First-principles data

| Formula | Symmetry | Theory | Result |
|---|---|---|---|
| Y2WMoN6 | Pc, monoclinic | DFT (r2SCAN) | ρ_calc 7.43 g cm⁻³; energy of cohesion 6.19 eV per atom |
| LiCoCl2 | R-3m, rhombohedral | hybrid DFT (HSE06) | computed minimum direct band gap 3.34 eV |